Calculated properties

Task: estimate the DFT (r2SCAN) result for Ag3Cr2TiSe6 (C2/m).
Answer: 4p orbital population per Se atom (occupied states) 4.7 and band center ε_4p − EF of occupied Se states -3.60 eV

Q: What does DFT (r2SCAN) give for triclinic Cu7Zn4Ga (#2)?
A: The 3d orbital population per Cu atom (occupied states) is 9.8, the band center ε_3d − EF of occupied Cu states is -3.35 eV, the 3d orbital population per Zn atom (occupied states) is 10, the band center ε_3d − EF of occupied Zn states is -7.83 eV, the 4s orbital population per Ga atom (occupied states) is 1.4 and the band center ε_4s − EF of occupied Ga states is -7.21 eV.

Task: estimate the DFT (r2SCAN) result for rhombohedral KCdAsO4 (#148).
Answer: 4p orbital population per As atom (occupied states) 1.2, DOS-weighted average of E − E_VBM over occupied As 4p states -4.01 eV, 2p orbital population per O atom (occupied states) 5.1 and DOS-weighted average of E − E_VBM over occupied O 2p states -1.90 eV

Task: estimate the r2SCAN+rVV10 result for orthorhombic K2CoSe2 (#72).
Answer: 3p orbital population per K atom (occupied states) 6.0, DOS-weighted average of E − E_VBM over occupied K 3p states -14.03 eV, 3d orbital population per Co atom (occupied states) 7.5, DOS-weighted average of E − E_VBM over occupied Co 3d states -2.23 eV, 4p orbital population per Se atom (occupied states) 5.2 and DOS-weighted average of E − E_VBM over occupied Se 4p states -2.18 eV